DFT results

formula & symmetry & system & functional & electronic density of states near the Fermi level (within about 0.4 eV) [states/eV per atom] \\
\hline
rhombohedral Zr₂Hf₂CN₃ & R3̄m, #166 & - & WC & 0.289 \\
triclinic TaTiSi₄ & P1̄, #2 & Ni at the Si position (next to 4 Si, 3 Ta and 1 Ti), 1 in every 24 substituted & DFT (r2SCAN) & 0.303 \\
trigonal SnHfS₂Te₂ & P3m1, #156 & Bi at the Sn position, biaxial ε_∥ = -0.5% on (0001), doping level 1/4 & DFT-LDA & 0.322 \\
monoclinic PdPtGe₂ & P2₁, #4 & - & optB88-vdW & 0.315 \\